crystal; system; method; remark; stable charge with the Fermi level at the VBM of 3C-SiC [e]; stable charge with the Fermi level at the CBM of 3C-SiC [e]
dangling bond on Si bonded to two C and one O, near the interface between SiO₂ and the underlying 3C-SiC(001); 0.8 Å into the 3C-SiC from interface 2; TASK; "one site in one model; shallow levels aren't counted"; 1; 0.00